| formula | symmetry | case | theory | result | observed |
|---|---|---|---|---|---|
| half-Heusler LiMgBi | F-43m | - | optB88-vdW | polycrystalline shear modulus in the Voigt-Reuss-Hill approximation 21.87 GPa; isotropic Young's modulus in the Voigt–Reuss–Hill (VRH) scheme 53.57 GPa; second-order elastic constant C11 56.36 GPa; second-order elastic constant C12 20.48 GPa; second-order elastic constant C44 24.96 GPa | - |
| Cs2Ga2SO3 | R-3m | - | SevenNet-0 (machine-learned potential) | polycrystalline shear modulus in the Voigt-Reuss-Hill approximation 21.78 GPa; isotropic Young's modulus in the Voigt–Reuss–Hill (VRH) scheme 58.00 GPa; second-order elastic constant C11 120.2 GPa; second-order elastic constant C12 51.92 GPa; second-order elastic constant C13 26.96 GPa; second-order elastic constant C33 81.54 GPa | - |
| In5AlSb6 | Cm | - | PET-OMat-S (machine-learned potential) | polycrystalline shear modulus in the Voigt-Reuss-Hill approximation 17.72 GPa; isotropic Young's modulus in the Voigt–Reuss–Hill (VRH) scheme 46.42 GPa; VRH Poisson's ratio 0.310; empirical-model Hv 2.676 GPa; longitudinal wave speed cL in a polycrystal 3.517 km/s; transverse wave speed cT in a polycrystalline solid 1.846 km/s | - |
| MgSnAs2 | I-42d | fixed MgGeAs2 cell | r²SCAN | polycrystalline shear modulus in the Voigt-Reuss-Hill approximation 21.41 GPa; isotropic Young's modulus in the Voigt–Reuss–Hill (VRH) scheme 59.24 GPa; second-order elastic constant C11 109.0 GPa; second-order elastic constant C12 73.96 GPa; second-order elastic constant C13 78.36 GPa | - |
| In2AlSb3 | P3m1 | - | LDA | polycrystalline shear modulus in the Voigt-Reuss-Hill approximation 25.39 GPa; isotropic Young's modulus in the Voigt–Reuss–Hill (VRH) scheme 64.98 GPa; second-order elastic constant C11 87.44 GPa; second-order elastic constant C12 32.42 GPa; second-order elastic constant C13 27.36 GPa | - |
| PdNiGe2 | P21/m | - | SevenNet-l3i5 (machine-learned potential) | polycrystalline shear modulus in the Voigt-Reuss-Hill approximation 22.98 GPa; isotropic Young's modulus in the Voigt–Reuss–Hill (VRH) scheme 64.84 GPa | - |
| 2H-GaAs | - | - | MACE-MPA-0 (machine-learned potential) | polycrystalline shear modulus in the Voigt-Reuss-Hill approximation 31.76 GPa; isotropic Young's modulus in the Voigt–Reuss–Hill (VRH) scheme 82.07 GPa; second-order elastic constant C11 110.8 GPa; second-order elastic constant C12 50.30 GPa; second-order elastic constant C13 32.57 GPa; second-order elastic constant C33 140.7 GPa | GaAs (F-43m): Young's modulus = 116 GPa; GaAs (phase not stated): shear modulus = 46.6 GPa (isotropic average) |
| Si | - | - | r2SCAN+rVV10 | polycrystalline shear modulus in the Voigt-Reuss-Hill approximation 68.42 GPa; isotropic Young's modulus in the Voigt–Reuss–Hill (VRH) scheme 166.9 GPa; second-order elastic constant C11 169.1 GPa; second-order elastic constant C12 64.06 GPa; second-order elastic constant C44 81.66 GPa | shear modulus = 65.97 GPa (298 K), Young's modulus = 163 GPa (single crystal, listed for {111} crack plane), C11 = 166 GPa (cubic, single crystal, 298 K), C12 = 64 GPa (cubic, single crystal, 298 K), C44 = 79.5 GPa (single crystal) |
| AlGa4PAs4 | Cm | - | SevenNet-l3i5+D3(BJ) (machine-learned potential) | polycrystalline shear modulus in the Voigt-Reuss-Hill approximation 30.51 GPa; isotropic Young's modulus in the Voigt–Reuss–Hill (VRH) scheme 79.81 GPa; VRH Poisson's ratio 0.308; empirical-model Hv 4.607 GPa; longitudinal wave speed cL in a polycrystal 4.811 km/s; transverse wave speed cT in a polycrystalline solid 2.535 km/s | - |
| SiSn | Pmma | - | GGA-PBE | polycrystalline shear modulus in the Voigt-Reuss-Hill approximation 33.23 GPa; isotropic Young's modulus in the Voigt–Reuss–Hill (VRH) scheme 82.39 GPa; VRH Poisson's ratio 0.240; empirical-model Hv 5.017 GPa; longitudinal wave speed cL in a polycrystal 4.712 km/s; transverse wave speed cT in a polycrystalline solid 2.757 km/s | - |
| Li2Mg2CO | R3m | - | GGA-PBEsol | polycrystalline shear modulus in the Voigt-Reuss-Hill approximation 50.89 GPa; isotropic Young's modulus in the Voigt–Reuss–Hill (VRH) scheme 125.3 GPa; second-order elastic constant C11 151.3 GPa; second-order elastic constant C12 47.01 GPa; second-order elastic constant C13 46.20 GPa; second-order elastic constant C33 121.4 GPa | - |
| LaAgSb2 | P4/nmm | - | PET-OMat-S (machine-learned potential) | polycrystalline shear modulus in the Voigt-Reuss-Hill approximation 32.33 GPa; isotropic Young's modulus in the Voigt–Reuss–Hill (VRH) scheme 81.85 GPa; second-order elastic constant C11 105.0 GPa; second-order elastic constant C12 44.96 GPa; second-order elastic constant C13 38.83 GPa; second-order elastic constant C33 77.14 GPa | - |